Calculated properties

Mo-Pd-Pt compound MoPdPt (Cmmm, #65) by DFT-LDA → density of states within about 0.2 eV of the Fermi level 0.805 states/eV per atom
YPdAl5 (P4/mmm), -0.5% uniaxial strain along [100] by DFT (PBEsol) → density of states within about 0.2 eV of the Fermi level 0.313 states/eV per atom, energy relative to the unstrained cell 0.255 meV/atom, uniaxial stress, positive in tension -0.897 GPa
Ag-Sn compound Ag$_{3}$Sn (P6$_{3}$/mmc, #194), -1.6% (10$\bar{1}$0) biaxial strain by DFT-LDA (remark: doubtful) → density of states within about 0.2 eV of the Fermi level 0.268 states/eV per atom
RuCo3Al4 (P4/mmm) by HSE06 hybrid DFT → density of states within about 0.2 eV of the Fermi level 0.172 states/eV per atom
NiAs-type NbS, +3% axial strain in the [1$\bar{1}$00] direction by HSE12 → density of states within about 0.2 eV of the Fermi level 0.480 states/eV per atom, mean Fermi velocity 7.357 10⁵ m/s, energy relative to the unstrained cell 8.219 meV/atom, uniaxial stress, positive in tension 6.072 GPa
Ru2RhNiAl4 (P4mm) by TM → density of states within about 0.2 eV of the Fermi level 0.468 states/eV per atom
In$_{3}$BN$_{2}$Sb$_{2}$ (Pm, #6) by rVV10 → density of states within about 0.2 eV of the Fermi level 0.200 states/eV per atom
Mo-Ag-Co compound Mo$_{2}$Ag$_{3}$Co$_{3}$ (Amm2, #38), +3% axial strain in the [010] direction by OFR2 → density of states within about 0.2 eV of the Fermi level 0.926 states/eV per atom, spin polarisation near the Fermi level 8.01 %, largest spin moment on one atom 1.119 μB
Ir-Co-Al compound Ir$_{5}$CoAl$_{4}$ (P4/mmm, #123), +1% (001) biaxial strain, out-of-plane dimension fixed by DFT (PBEsol) → density of states within about 0.2 eV of the Fermi level 0.545 states/eV per atom, spin polarisation near the Fermi level -58.53 %, largest spin moment on one atom 1.982 μB, magnetocrystalline anisotropy (positive for an easy axis) 0.324 meV/atom, magnetocrystalline anisotropy per volume (positive for an easy axis) 3.844 MJ/m³, orbital moment of the most magnetic element 0.026 μB
Pt$_{4}$GeTe$_{5}$ (R$\bar{3}$m, #166), +2.4% (11$\bar{2}$0) biaxial strain by v2-sregTM → density of states within about 0.2 eV of the Fermi level 0.496 states/eV per atom
W (Im$\bar{3}$m, #229) by HSE06 hybrid DFT → density of states within about 0.2 eV of the Fermi level 0.301 states/eV per atom, mean Fermi velocity 9.945 10⁵ m/s
titanium ruthenium carbide (Ti$_{2}$RuC) (P6$_{3}$/mmc, #194) by OFR2 → density of states within about 0.2 eV of the Fermi level 0.725 states/eV per atom